Calculated properties

[r²SCAN] Ba8AgP5 (P2221): formation energy = -1.14 eV atom⁻¹
[rev-vdW-DF2] 1T-silicon ditelluride: formation energy = 0.06 eV atom⁻¹
[HSE06] AlSi4C4N (R3m, no. 160): formation energy = -0.49 eV atom⁻¹
[r²SCAN] CuLiPo (F-43m, no. 216): formation energy = -0.43 eV atom⁻¹
[HSE06+D3] CdGe2O2N2 (R-3m): formation energy = -0.74 eV atom⁻¹
[GGA-PBEsol] Zr2Ge (I4/mmm): formation energy = -0.77 eV atom⁻¹
[r²SCAN] Nb3Si2B2 (Immm, no. 71): formation energy = -0.56 eV atom⁻¹
[r²SCAN] cadmium silicon arsenide (Pna2_1, no. 33): formation energy = -0.20 eV atom⁻¹; vs measured: CdSiAs2 (I-42d): formation enthalpy = -74.5 kJ/mol, or -0.193 eV/atom
[r²SCAN] IrRh3P4Te4 (R3, no. 146): formation energy = -0.58 eV atom⁻¹
[r²SCAN] HfLuN2 (P4/nmm, no. 129), no spin: formation energy = -1.99 eV atom⁻¹
[HSE06+D3] ThOI2 (P6_3/mmc, no. 194): formation energy = -2.43 eV atom⁻¹; vs measured: ThOI2 (phase not stated): formation enthalpy = -2.47 eV/atom (298 K)
[r²SCAN] ReWB4 (Pmm2, no. 25): formation energy = -0.37 eV atom⁻¹